At the r²SCAN+rVV10 level, the reaction Ga-O + H2 → Ga-H + H-O of one molecule with one Ga-O bond in Ga2O3 with an amorphous structure (breaking one 1.79 Å bond, chosen for its low saddle-point energy, between an attacked Ga with 4 O ligands and a leaving O linking 2 Ga at an angle of 103°) (remark: not checked against measurements; a learned potential made the glass; other bonds change too; the search is unsure in glasses with a metal; includes a lasting rearrangement of the glass) shows an encounter complex energy relative to the infinitely separated molecule and glass of 0.09 eV. According to r²SCAN on r²SCAN+rVV10 geometries, the reaction Si-O + CH3OH → Si-OCH3 + H-O of one molecule with one Si-O bond in Si2N2O with an amorphous structure (single typical site: bond length 1.64 Å, Si under attack with 1 O and 3 N neighbors, departing O with 2 Si neighbors and a bond angle of 114°) (remark: not checked against measurements; a learned potential made the glass; other bonds change too) has an encounter complex energy relative to the infinitely separated molecule and glass of 1.99 eV. According to r²SCAN+rVV10, the reaction Si-OH + CH3OH → Si-OCH3 + H2O of one molecule with one Si-OH bond in amorphous SiO2 with one OH group to six Si (modelled as Si36O75H6) (at one 1.61 Å bond picked as typical, with the attacked Si bonded to 4 O, and the leaving O to 1 H and 1 Si at an angle of 127° to the bond) (remark: not checked against measurements; the glass is a bond-switching model) has an encounter complex energy relative to the infinitely separated molecule and glass of -0.55 eV. At the r²SCAN on r²SCAN+rVV10 geometries level, the reaction Ge-S + HCl → Ge-Cl + H-S of one molecule with one Ge-S bond in GeS2 with an amorphous structure (one representative site, d(Ge–S) = 2.21 Å, ∠Ge–S–Ge = 98°, attacked Ge bound to 4 S, leaving S to 2 Ge) (remark: not checked against measurements; a learned potential made the glass) shows an encounter complex energy relative to the infinitely separated molecule and glass of 0.50 eV. According to PBE0-D3(BJ) on r²SCAN+rVV10 geometries, the reaction Si-O + CH3OH → Si-OCH3 + H-O of one molecule with one Si-O bond in BPSG (Si28B6P4O75 model, Si:B:P = 14:3:2) (scissile bond 1.66 Å, one site picked for a low-lying TS, Si reaction center bound to 4 O, departing O bound to 1 P and 1 Si at 123° from the scissile bond) (remark: not checked against measurements; the glass is a bond-switching model; other bonds change too; includes a lasting rearrangement of the glass) has an encounter complex energy relative to the infinitely separated molecule and glass of -0.54 eV.